Computed values

r²SCAN gives a Ga atom (bonded to 4 O; 3.83 Å from the defect) at interstitial H (charge +1; as a hydroxyl; nearest metals Ga at 2.4 Å, Ga at 2.6 Å, Zn at 2.7 Å, Zn at 2.9 Å and In at 3.2 Å) in low-density a-InGaZnO<sub>4</sub> (ρ = 4.75 g/cm³) (remark: not checked against measurements; a learned potential made the glass; without the cell's charged background, about 0.2 eV higher per unit of positive charge; with the core hole its sign may differ) an initial-state Ga 1s binding-energy shift (relative to its element's mean in the defect-free film) of 0.22 eV and an initial-state Ga 1s binding-energy shift (relative to the same atom without the defect) of 0.04 eV.